Simulation summary

non-crystalline B₂₂Co₇₃Sc₅ / r2SCAN meta-GGA (remark: a learned potential made the glass; this method failed its lab check) / phonon thermal conductivity at 300 K 0.89 W/m-K
amorphous Zr37La36Hf27 oxynitride with 10% N / r2SCAN+rVV10 (remark: a learned potential made the glass; this method failed its lab check; its conductivities tend to be low) / Allen–Feldman (AF) thermal conductivity at T = 300 K 0.776 W/m-K / thermal diffusivity α at 300 K 0.341 mm²/s
Ag₁₅Sb₃₅Se₅₀ glass / r2SCAN+rVV10 (remark: a learned potential made the glass) / high-frequency relative permittivity (ε_∞) 14.2 / static dielectric constant 35.5
Hf₀.₅₂Si₀.₂₈La₀.₁₄Ti₀.₀₆O₁.₉₃ glass / r2SCAN+rVV10 (remark: a learned potential made the glass; this method failed its lab check; its conductivities tend to be low) / κ_AF(600 K) 0.813 W/m-K
amorphous Ga37In32Sn31 oxide / r2SCAN+rVV10 (remark: a learned potential made the glass) / average Z*(Ga) 2.99 e / average Z*(In) 3.33 e / average Z*(O) -2.06 e / average Z*(Sn) 4.01 e
Al₀.₃₉Si₀.₃₁Hf₀.₂₁Zr₀.₀₉O₁.₈₀₅ glass / r2SCAN+rVV10 (remark: a learned potential made the glass; this method failed its lab check; its conductivities tend to be low) / κ_AF(100 K) 0.381 W/m-K / κ_AF(150 K) 0.559 W/m-K / κ_AF(200 K) 0.693 W/m-K / κ_AF(250 K) 0.793 W/m-K / κ_AF(400 K) 0.963 W/m-K / κ_AF(500 K) 1.02 W/m-K
amorphous Sb34As20Se46 / r2SCAN meta-GGA (remark: a learned potential made the glass) / static dielectric constant 25.826
Si₀.₅₄Al₀.₂₄Y₀.₂₂OxNy glass (N/(N+O) = 0.05) / r2SCAN+rVV10 (remark: a learned potential made the glass) / Cahill minimum lattice thermal conductivity at 300 K 1.1 W/m-K / Cahill–Pohl κ_min in the high-temperature limit 1.3 W/m-K / longitudinal sound speed c_L 5.95 km s⁻¹ / shear wave velocity 3.33 km s⁻¹